Calculated properties

VMnC [P4/nmm]; r²SCAN; mean atomic volume 10.9 Å³ per atom
Ge₂Si [Cmcm]; r²SCAN; mean atomic volume 21.8 Å³ per atom
Si₃As₂Se₃ [C2]; r²SCAN+rVV10; density 4.17 g/cm³; decomposition energy (negative if stable) 38 meV/atom; energy of cohesion 3.88 eV atom⁻¹
Mg3Sb2As4 [C2/m]; r²SCAN+rVV10; mean atomic volume 24.2 Å³ per atom
Na₂BeS₂ [Ibam]; AFQMC on cohesion (against r²SCAN+rVV10); AFQMC correction to E_coh -0.07 eV atom⁻¹
Y₂CuHfO₆ [Ibca]; r²SCAN; E_form -3.15 eV atom⁻¹
TmCrGe [Pnma]; r²SCAN (remark: 4f moments left out); maximum local magnetic moment 3.47 μ_B; μ_0M 0.00 T; abs(P(E_F)) 0.00 %; magnetic energy difference ΔE = E_other − E_FM (lowest-energy other order) -372 meV per magnetic atom
Ni₁₁Ir [P4/mmm]; r²SCAN; density 10.59 g/cm³; decomposition energy (negative if stable) 36 meV/atom; energy of cohesion 4.83 eV atom⁻¹; total DOS at the Fermi energy 1.21 per eV per atom
NbO-type MoN(110) surface; r²SCAN; surface energy 1.92 J/m2
NdCoSb₂ [P4/nmm]; r²SCAN; E_form -0.69 eV atom⁻¹
MgZnSi₂As₄ [I-4]; HSE; computed E_gap 1.82 eV
NaCoO2 [Pna21]; HSE; mean atomic volume 13.4 Å³ per atom